First-principles data

Task: estimate the RPBE result for a (331)-oriented ScNi₄Zn surface (space group F-43m) (slab: large).
Answer: RPBE-calculated sulfur adsorption energy ΔE_S* -2.432 eV